Formula	Symmetry	System	Functional	Remark	Formation enthalpy [eV atom⁻¹]	experimental value
Mg₂PbPBr₃	P4/mmm, #123	-	DFT (LDA)	-	-1.0	-
wurtzite ZnS	-	-	MACE-MPA-0+D3(BJ) (machine-learned potential)	-	-0.9	ZnS (phase not stated): formation enthalpy = -48.5 kcal/mol (298 K)
ordered Hg₀.₅Zn₀.₅O	P3m1, #156	-	SevenNet-l3i5 (machine-learned potential)	-	-0.7	-
LiMgPt₄	P-6, #174	-	PW91	doubtful: it includes the strain energy of another functional's geometry	-0.5	-
Au₄PdIn₂Sn	Pmm2, #25	-	PET-OMat-S (machine-learned potential)	-	-0.2	-
TiSi3O8	C2	-	DFT (LDA)	doubtful: it includes the strain energy of another functional's geometry	-3.1	-
Ca2AuGe	Amm2	-	LAK	doubtful: it includes the strain energy of another functional's geometry	-0.6	-
Fe2Co3Ni3	P4mm	-	PET-OMat-S (machine-learned potential)	-	0.0	-
Ga4AsSb3	P-4m2	-	revPBE	doubtful: it includes the strain energy of another functional's geometry	-0.2	-
MoPtSe₄	C2/m, #12	-	rev-vdW-DF2	-	-0.3	-
MgCdSSe	R3m, #160	-	r2SCAN+D3(BJ)	doubtful: it includes the strain energy of another functional's geometry	-1.2	-
TaAl	P-6m2, #187	-	DFT (LDA)	-	-0.2	TaAl (phase not stated): formation enthalpy = -19.2 kcal/mol (298 K)
CaCeZr₂O₇	Imma, #74	-	DFT-PBE	-	-3.4	-
CrWMoO9	P2/m	-	revTPSS	doubtful: it includes the strain energy of another functional's geometry	-1.6	-
SnSi₃CGe₃	Cm, #8	-	DFT-PBE	doubtful: it includes the strain energy of another functional's geometry	0.2	-
Cd₃SSeTe	Cm, #8	Cm ordered phase, 57% dissimilar pairs	PBE+D3(BJ)	-	-0.5	-